We ran harmonic transition-state theory on RPBE//rev-vdW-DF2 on Al(N(CH₃)₂)2(acac)* dissociation into Al(N(CH₃)₂)2* and acac* on Al/Rh-terminated RhAl(110) (acac: acetylacetonate) (remark: the saddle has no imaginary mode on a rigid slab; the barrier may be too low, as DFT didn't follow the whole path; a much lower path may exist) and found that its log10 of the backward rate constant in s⁻¹ (300 °C, per site at unit coverages) is 3.2 and its log10 of the reaction probability per collision from the gas (300 °C) is -24.2.
We ran ωB97X-D3(BJ) on the product complex of the vapor-phase ligand redistribution TaI₅ + Al(CH₃)₃ → Ta(CH₃)I₄ + Al(CH₃)₂I (total electron spin 0) and found that its Al-I distance (bond that the reaction forms) is 2.64 Å and its Al-I Mayer bond order (bond that the reaction forms) is 0.59.
We ran r2SCAN on r2SCAN+rVV10 geometries on a surface N atom (bonded to 5 Ti, and to C of the adsorbate; 0.1 Å below the adsorbate-free surface's top heavy atom) beside intact adsorbed CO2 on bare (100) face of TiN (at a coverage of 0.86/nm²) and found that its Bader charge of N (ground state) is -1.66 e and its Bader charge of N (with the core hole, counting its charge) is -1.41 e.
When substitutional Ge on the Ta site at the 1/2⟨111⟩ screw dislocation in Ta (tantalum) (space group Im3̄m, No. 229) (b = 1/2⟨111⟩, ξ ∥ ⟨111⟩, defect repeated periodically every 8.5 Å along the line) is calculated with PBEsol, the distance from Ge to its nearest atom (at the core) is 2.73 Å, the Löwdin charge of Ge (at the core) is -0.44 e, the distance of its best site from the core's centre is 3.1 Å and the excess Voronoi volume of its best site in the clean core is 0.6 %.
When the exchange reaction TaCl₅(g) + Al(CH₃)₃(g) → Ta(CH₃)Cl₄(g) + Al(CH₃)₂Cl(g) is calculated with ωB97X-D3(BJ), the Ta-C distance (new bond in the first product) is 2.13 Å, the Ta-C Mayer bond order (new bond in the first product) is 1.11, the Hirshfeld charge on the Ta in the first product is 0.63 e, the Al-Cl distance (new bond in the second product) is 2.11 Å, the Al-Cl Mayer bond order (new bond in the second product) is 1.14 and the Hirshfeld charge on the Al in the second product is 0.58 e.
We ran r2SCAN on an O atom (neighbours Ga at 1.92 Å (which has 3 O), Zn at 1.95 Å (4 O), In at 2.06 Å (4 O), In at 2.31 Å (5 O); 2.47 Å from the defect) at an O vacancy (charge +1; the missing O was bonded to 2 In, 1 Ga and 1 Zn; nearest metals Ga at 1.6 Å, In at 2.2 Å, In at 2.3 Å, Zn at 2.6 Å and Ga at 3.2 Å) in amorphous In-Ga-Zn oxide (In:Ga:Zn = 3:1:1) (remark: not checked against measurements; a learned potential made the glass; the structure isn't a minimum in HSE06; it may ionize in a larger cell; this form is never the stable one in HSE06) and found that its isotropic ¹⁷O hyperfine coupling is -78.0 MHz, its principal ¹⁷O hyperfine value (smallest in size) is -66.0 MHz, its principal ¹⁷O hyperfine value (middle in size) is -66.0 MHz and its principal ¹⁷O hyperfine value (largest in size) is -102 MHz.
We ran LC-ωPBE-D3(BJ)/SMD//B3LYP-D4 with no outer waters on the aqueous equilibrium [TaO(OH)4(H2O)]⁻ + C4H6O6 ⇌ [Ta(C4H3O6)(OH)3]⁻ + 3 H2O (ligand, in any protonation state: L-tartrate) (remark: not checked against measurements, and ωB97M-V/SMD's mean absolute error on binding constants is 8.1 log units) and found that its log10 of the equilibrium constant at 25 °C is 20.1.
When wurtzite ZnO doped with 75% Mg on the cation sites (stress-free, one Mg₃₆Zn₁₂O₄₈ SQS, homogeneous ferroelectric reversal along the path through the layered-hexagonal nonpolar reference) is calculated with r2SCAN+rVV10, the spontaneous polarization (half the charge switched along c) is 77.0 μC/cm², the mean travel of the anions relative to the cations is 1.121 Å and the effective charge of an anion over its travel is -2.01 e.
When a Hf_Pt center in Pt (platinum) is calculated with PBEsol (remark: this method missed its lab check), the change in formation energy at a hydrostatic volume change of -1.5% is 95 meV, the change in formation energy at a hydrostatic volume change of +1.5% is -93 meV, the change in formation energy at -2% biaxial strain in the (111) plane is 156 meV, the change in formation energy at +2% biaxial strain in the (111) plane is -38 meV, the change in formation energy at -1% strain under uniaxial stress along [100] is 12 meV and the change in formation energy at +1% strain under uniaxial stress along [100] is -10 meV.
When a Ga atom (bonded to 4 O at 1.81 to 1.88 Å) (the lower in coupling of 2 such) in amorphous gallium zinc oxide with an atomic Ga:Zn ratio of 1:2 (quenched structure 1, no defects) is calculated with r2SCAN (remark: such values missed their lab check; a learned potential made the glass), the quadrupole coupling C_Q of ⁷¹Ga is 11.3 MHz and the field-gradient asymmetry η is 0.65.
We ran r2SCAN on interstitial O at the coincidence interface of RuAl(110) with Si-terminated 3C-SiC(111) (one solute atom per 1.64 nm², matched at 13:20 surface cells, rotated by 16.1°, SiC strained by 0.8% and -1.3%) (remark: not checked against measurements; an idealized interface, with no sites tried inside the SiC) and found that its segregation energy from an interstitial site in bulk RuAl (negative if bound) (most stable site) is -2.63 eV.
We ran r2SCAN-D4//PBE0-D3(BJ) on the gas-phase reaction AuMe3(C2Me2) → AuMe3 + butyne (C2Me2: 2-butyne, butyne: 2-butyne) (remark: this method missed its lab check) and found that its bond dissociation enthalpy at 298 K is 90.0 kJ/mol.
We ran PBEsol on Y-substituted Al₀.₇₅Sc₀.₂₅N in the layered hexagonal phase, kept flat, with Y at 8.33% cation-site occupancy (wz (0001) in-plane lattice, ε_∥ = +1%, 1 SQS, Al₃₂Sc₁₂Y₄N₄₈) (remark: the same calculation in HSE06 missed its lab check) and found that its computed band gap (counting any defect levels) is 1.39 eV.
When mode I cleavage on (100) in Co (cobalt) (space group Fm3̄m, No. 225) (cleaved between atomic layers spaced 1.73 Å apart) is calculated with PBEsol, the largest atomic magnetic moment (at a rigid opening of 0.15 Å) is 1.70 μB, the largest atomic magnetic moment (at a rigid opening of 0.3 Å) is 1.74 μB, the largest atomic magnetic moment (at a rigid opening of 0.45 Å) is 1.78 μB, the largest atomic magnetic moment (at a rigid opening of 0.6 Å) is 1.80 μB, the largest atomic magnetic moment (at a rigid opening of 0.64 Å) is 1.81 μB and the largest atomic magnetic moment (at a rigid opening of 0.8 Å) is 1.83 μB.
We ran HSE06 on a F_C center in diamond (carbon) (net spin moment: 2 μB for charge -1, 1 μB for charge -2) and found that its mass-weighted displacement ΔQ between the charge states (-1/-2) is 0.54 amu^½ Å and its largest displacement of an atom between the charge states (-1/-2) is 0.11 Å.
When gaseous MoEtCl3⁻ (quartet, anion of: trichloro(ethyl)molybdenum) is calculated with ωB97X-D3(BJ), the Hirshfeld charge on the Mo atom is 0.44 e, the Hirshfeld charge on the ethyl ligand is -0.28 e, the least positive Hirshfeld charge on one Cl atom is -0.41 e, the most positive Hirshfeld charge on one Cl atom is -0.35 e, the Hirshfeld spin population on the Mo atom is 2.55 and the Hirshfeld spin population on the ethyl ligand is 0.07.